{"formula": "Be2SnSiP4", "sg": "I-4", "xc": "GGA-PBEsol", "volume [Å3/atom]": 17.9}